DFT results

r²SCAN+D3(BJ) predicts that a two-dimensional structure of In1 Se3 Y1 (space group P3m1) (2L) (remark: doubtful) has a workfunction of 7.08 eV.
HSE06+D3(BJ) gives a two-dimensional structure of P1 S2 Ti2 (space group R-3m) (1 monolayer) a workfunction of 5.61 eV.
PBEsol predicts that Pb1 S2 Se1 Sn2 (space group Cmc2$_{1}$) has an average volume per atom of 26.0 Å3/atom.
LDA predicts that the (010) surface of Cd2HgSeTe2 (space group Cm) (4.5 Å film) (remark: doubtful: it includes the strain energy of another functional's geometry) has a surface energy of 0.28 J/m2.
PET-OMat-S (machine-learned potential) predicts that the (101) surface of Ta4GeSi (space group P4/mcc) (7.9 Å film) has a surface energy of 2.28 J/m2.
r2SCAN gives substitutional Zr on the Ta site ($\mathrm{Zr_{Ta}}$) in Ge1 K1 S5 Ta1 (space group P-1) (1 in every 6 substituted) a substitution energy E$_{sub}$ of -0.46 eV.
SevenNet-l3i5+D3(BJ) (machine-learned potential) predicts that neutral Te on the Cl site ($\mathrm{Te_{Cl}}$) in vacancy-ordered double perovskite Cs$_{2}$TeCl$_{6}$ (space group Fm-3m) (36-atom supercell, referenced to the pure elements) has a formation enthalpy of 2.17 eV.
LDA predicts that Sn1 Ti1 V1 (001) (space group I4/mmm) (thickness t = 7.1 Å) (remark: doubtful: it includes the strain energy of another functional's geometry) has a surface energy of 0.98 J/m2.
r2SCAN predicts that Bi1 Gd1 O4 (space group P2$_{1}$/c) has a bulk modulus of 129 GPa.
r²SCAN+rVV10 predicts that the (100) surface of CsAg3Se2 (space group C2/m) (15.2 Å film) has an ionization potential of 3.93 eV.
SCAN+rVV10 predicts that substitutional Pb on the Ag site ($\mathrm{Pb_{Ag}}$) in wurtz-stannite Ag$_{2}$CdSiS$_{4}$ (1 in every 8 substituted) (remark: doubtful: it includes the strain energy of another functional's geometry) has a substitution energy E$_{sub}$ of 1.28 eV.
HSEsol predicts that Ge1 Ir1 Ti1 (11-20) (space group P-6m2) (thickness t = 10.6 Å) has an average DOS within approximately ±0.2 eV of the Fermi level of 0.673 states/eV per atom.
vdW-DF-cx gives Ca substituting for Sr in SrAgP (space group P63/mmc) (1 in 18) (remark: doubtful: it includes the strain energy of another functional's geometry) a substitution energy E$_{sub}$ of 0.25 eV.
PBEsol+D3(BJ) predicts that Br2 Cl2 Mg1 Rb2 (100) (space group I4/mmm) (thickness t = 12.5 Å) has an electron affinity (EA) of 2.15 eV.
r2SCAN gives Co substituting for Ge in ilmenite-type ZnGeO3 (space group R-3) (1 in 8) an a of 4.975 Å, a lattice parameter c of 13.81 Å, a doped-site bond distance d$_{avg}$, averaged over the 6 nearest neighbours of 1.961 Å and a volume change per atom of 0.069 %.
HSE06 predicts that Au substituting for Pb in SrPbHf2O6 (space group Amm2) (1 in 4) has an a of 4.124 Å, a cell parameter along the b axis of 8.199 Å, a lattice parameter c of 8.078 Å, a doped-site bond distance d$_{avg}$, averaged over the 4 nearest neighbours of 2.254 Å and a volume change per atom of -2.517 %.
SevenNet-0 (machine-learned potential) gives B4 Mo3 V1 (space group Pm) a transverse elastic wave velocity in the polycrystal of 3.224 km s⁻¹ and a Debye temperature from elastic wave velocities of 500.0 K.
optB88-vdW gives Ta substituting for Sn in 2H-SnS2 (space group P-3m1) (1 in 9) (remark: doubtful: it includes the strain energy of another functional's geometry) a substitution energy E$_{sub}$ of -1.68 eV.
HSEsol predicts that the (10-10) surface of HfMoSi (space group P-62m) (6.1 Å film) has a calculated bandgap energy of 0.00 eV.
HSE06 predicts that Co3 Fe2 Mn1 (100) (space group Cmmm) (thickness t = 8.3 Å) has a workfunction of 3.43 eV.
PET-OMat-S (machine-learned potential) gives As1 H1 Li2 Sr1 (100) (space group Cmcm) (thickness t = 6.3 Å) a surface energy of 0.61 J/m2.
r2SCAN gives O6 Os1 Sr2 (space group P-3) an a of 5.491 Å and a lattice parameter c of 4.382 Å.
r²SCAN+D3(BJ) predicts that O1 S1 Sb2 Se1 (space group C2/m) has an orientationally averaged effective hole mass (harmonic average) of 0.871 m₀, a modulus of rigidity (Hill average) of 20.67 GPa, a Young's modulus E in the Hill approximation of 50.31 GPa and a Poisson's ratio (Voigt–Reuss–Hill average) of 0.217.
HSE06 predicts that substitutional Bi on the Sn site ($\mathrm{Bi_{Sn}}$) in Au2 Cs2 S4 Sn1 (space group C2/c) (1 in every 4 substituted) has an a of 6.188 Å, a cell parameter along the b axis of 25.78 Å, a lattice parameter c of 8.033 Å, a doped-site bond distance d$_{avg}$, averaged over the 4 nearest neighbours of 2.610 Å and a volume change per atom of 0.818 %.
r2SCAN predicts that the (11-20) surface of YScSe2 (space group R3m) (3.8 Å film) has a workfunction of 3.66 eV.
TM predicts that the (010) surface of Sr3As2 (space group Immm) (11.9 Å film) has a calculated bandgap energy of 0.27 eV.
r²SCAN+rVV10 predicts that Co2NiGa3 (space group P4/mmm) has an average DOS within approximately ±0.2 eV of the Fermi level of 0.448 states/eV per atom.
r²SCAN+rVV10 predicts that Mo2 Ni1 W3 (010) (space group Amm2) (thickness t = 9.7 Å) has a surface energy of 3.65 J/m2.
optPBE-vdW predicts that Cs2 H2 S4 Th1 (110) (space group P-1) (thickness t = 13.1 Å) has an ionization potential of 4.92 eV.
PBEsol gives neutral Ni on the Te site ($\mathrm{Ni_{Te}}$) (5-fold site) in Al1 Ni6 Te2 (space group Cm) (36-atom supercell, referenced to the pure elements) a formation enthalpy of 3.09 eV.
HSE06 predicts that Co1 Cs1 F3 (11-20) (space group P6$_{3}$/mmc) (thickness t = 6.2 Å) has a maximum local spin moment of 2.720 μB.
vdW-DF2 gives substitutional S on the O site ($\mathrm{S_{O}}$) (site 2 of 5) in O7 W1 Y3 (space group C222$_{1}$) (1 in every 28 substituted) (remark: doubtful: it includes the strain energy of another functional's geometry) a substitution energy E$_{sub}$ of 4.85 eV.